First-principles data

When tetragonal Fe2Ni5Ga (P4/mmm) is calculated with r²SCAN, the bulk modulus B0 is 196 GPa.